| formula | symmetry | case | functional | remark | result |
|---|---|---|---|---|---|
| Ga2Zn3La2 | C2/m | - | r2SCAN+SOC | - | D(E) averaged from about 0.4 eV below to about 0.4 eV above EF 0.549 states/eV per atom |
| wolframite-type nickel(II) molybdate | - | substitutional chromium impurity at the nickel site (Cr_Ni), 1 in 4 | DFT-r2SCAN | not the ground state | a-axis length 4.561 Å; unit-cell parameter b 5.629 Å; cell parameter along the c axis 4.883 Å; average of the 6 shortest interatomic distances from the doping site 1.981 Å; volumetric strain based on volume per atom -0.364 % |
| ordered Hf0.75Zr0.25C(110) | P4/mmm | 9.2 Å film | DFT-HSE06 | - | D(E) averaged from about 0.2 eV below to about 0.2 eV above EF 0.099 states/eV per atom |
| molybdenum hemicarbide (Mo2C) | P-31m | (10-10) surface, 4.5 Å film | DFT-PBEsol | - | D(E) averaged from about 0.2 eV below to about 0.2 eV above EF 1.047 states/eV per atom |
| BiAcKCsTe4 | P2/m | - | BEEF-vdW | - | calculated energy band gap 1.3 eV |
| Zr6FeZn | C2/m | neutral Zn vacancy, 32-atom cell, from the pure elements | DFT-PBEsol | - | formation energy 0.8 eV |
| AgPd4La2Si3 | P-4m2 | - | DFT-PBEsol | - | D(E) averaged from about 0.4 eV below to about 0.4 eV above EF 0.584 states/eV per atom |
| La2SrP(11-20) | R3m | 8.1 Å film | DFT-PBEsol | - | D(E) averaged from about 0.2 eV below to about 0.2 eV above EF 1.361 states/eV per atom |
| In4CdZn3La4Mg4 | P-43m | - | r2SCAN+D3(BJ)+SOC | - | mixing enthalpy with respect to F-43m MgLaZnIn and F-43m MgLaCdIn 0.484 meV atom⁻¹ |
| Al5Ni2Pt2Ru | P4mm | neutral platinum-on-nickel antisite defect (Pt_Ni) (14-fold site), 40-atom cell | r2SCAN+rVV10 | - | D(E) averaged from about 0.4 eV below to about 0.4 eV above EF 0.355 states/eV per atom |
| infinite-layer CuCaO2 | - | neutral interstitial lithium atom (Li_i), 32-atom cell, from the pure elements | DFT (LDA) | doubtful: it includes the strain energy of another functional's geometry | formation energy -0.5 eV |
| Zn12Sb5As3O24 | P1 | - | SevenNet-0+D3(BJ) (machine-learned potential) | - | formation energy -1.4 eV/atom |
| Al3Cu3Ni2 | P-62m | substitutional zinc impurity at the aluminum site (Zn_Al), 1 in 9 | DFT-r2SCAN | - | a-axis length 6.508 Å; cell parameter along the c axis 2.680 Å; average of the 12 shortest interatomic distances from the doping site 2.586 Å; volumetric strain based on volume per atom -0.202 % |
| MgHf2Ga9 | P4/mmm | Zr substituting for Hf, 1 in 8 | DFT-r2SCAN | - | D(E) averaged from about 0.4 eV below to about 0.4 eV above EF 0.366 states/eV per atom |
| ZnCuAgGeTe4 | I-4 | substitutional lead impurity at the silver site (Pb_Ag), 1 in 4 | r2SCAN+SOC | - | D(E) averaged from about 0.4 eV below to about 0.4 eV above EF 0.253 states/eV per atom |
| Ta2NiSe6 | C2/m | 2D sheet, 2 layers | rVV10 | - | D(E) averaged from about 0.2 eV below to about 0.2 eV above EF 0.199 states/eV per atom |